First-principles data

transition-state theory on HSE06-D3(BJ)//r2SCAN+rVV10 gives HfCl4 adsorbed on a full inhibitor layer of butylphosphonic acid (bound by BuPO3H2 + H* → PC4H10O3* + H2; 5.1 per nm²) on dimerized Si(100)-(2×1) surface saturated with one H atom per dimer atom (1.18 nm² cell, gas at 10 Pa) (remark: not checked against measurements; with estimated vibrations) a log10 of the equilibrium site occupancy (fraction of sites) by the intact molecule at 250 °C, neglecting reactions of -7.8.
transition-state theory on HSE06-D3(BJ)//r2SCAN+rVV10 gives iodoethane adsorbed on methylated a-SiO₂ representing SiOCH, with surface densities of 2.8 nm⁻² for Si-CH₃ and 1.4 nm⁻² for OH (1.45 nm² cell, gas at 10 Pa) (remark: not checked against measurements; one patch of a glass that a learned potential made; the slab may have a lower form) a log10 of the equilibrium site occupancy (fraction of sites) by the intact molecule at 250 °C, neglecting reactions of -6.7.